Calculated properties

* AmO2 (Fm-3m, cubic): DFT-PBEsol length of lattice vector a 5.328 Å, density ρ 12.08 g/cc, mean nearest-neighbour distance 2.307 Å [measured: a = 5.374 Å (cubic), density = 11.68 g/cm³]
* CrB-type YSi (Cmcm, orthorhombic): SevenNet-0 (machine-learned potential) compression modulus 89 GPa
* Ba2LuRuO6 (Fm-3m), started as R-3: HSE12 (remark: not the ground state; doubtful: it includes the strain energy of another functional's geometry) relative energy vs. the Fm-3m polymorph 0.01 meV/atom
* MgPbZn2Te4 (Amm2, orthorhombic), lattice fixed to that of MgCdZn2Te4: EV93 effective mass of electrons 0.22 m0
* K2UO4 (Cmmm): revPBE0 calculated smallest direct gap 4.890 eV, Hill-averaged shear modulus GH 21.05 GPa, E_VRH 52.74 GPa, νH 0.253, aggregate compressional wave velocity VP 3.945 km/s, transverse acoustic velocity vT in polycrystalline form 2.269 km/s
* K2O (Pnma): DD-PBE0 calculated bandgap 4.80 eV
* CaP2GeO6 (R-3, rhombohedral): MACE-MPA-0 (machine-learned potential) (remark: doubtful: it relaxed to a cell whose proportions differ from the given one's by over 8%) lowest q = 0 optical phonon frequency ν_opt (minus sign if imaginary) -159.4 1/cm
* Hg9Li (Pmmm, orthorhombic): DFT-PBEsol electronic DOS in a window of about ±0.2 eV centered on the Fermi energy 0.262 states/eV per atom
* Ta5MoSi2 (P-4m2, tetragonal): mBEEF volume per atom 15.7 A^3/atom
* CdBiP (C2, monoclinic): PET-OMat-S (machine-learned potential) compression modulus 28 GPa
* CuY2PSe2 (I-4m2, tetragonal): DFT-PBEsol effective mass of electrons 1.10 m0
* Au2Ag6Bi (Immm), at 3 GPa: DFT (r2SCAN) volume per atom 18.3 A^3/atom
* Mo2SSeTe2 (P3m1, trigonal): revTPSS (remark: doubtful: it includes the strain energy of another functional's geometry) E_form -0.51 eV atom⁻¹
* NiInGaTe4 (I-4, tetragonal): DFT (r2SCAN) (remark: doubtful: it includes the strain energy of another functional's geometry) E_form -0.26 eV atom⁻¹
* Pd5AuP (P4/mmm): SCAN E_form -0.36 eV atom⁻¹
* Pb4SnS4Te (I4mm, tetragonal): HSEsol calculated bandgap 0.80 eV
* Au4Cu3 (I4/mmm, tetragonal): DFT-PBEsol compression modulus 170 GPa
* PdRuF6 (P-3, trigonal): optPBE-vdW net spin moment 0.07 Bohr magnetons per atom
* TiReSTe3 (P3m1, trigonal): OFR2 (remark: doubtful: it includes the strain energy of another functional's geometry) E_form -0.35 eV atom⁻¹
* Zn4S2SeTe (R3m, rhombohedral): DFT-PBEsol E_form -0.39 eV atom⁻¹
* MnRhNiIn (Pmmm, orthorhombic): DFT-PBEsol compression modulus 167 GPa
* Na4KI5 (R-3m), on the lattice of Na4AgI5: mBJ orientationally averaged effective hole mass (harmonic average) 1.440 m0
* NaYCo4O8 (F-43m, cubic), (001) biaxial strain, ε = -2%: DFT-PBEsol strain-induced change in total energy 2.243 meV/atom, mean in-plane stress σ∥ (positive = tensile) -1.685 GPa
* Ag5Si3 (C2/m, monoclinic): hybrid DFT (HSE06) E_form 0.28 eV atom⁻¹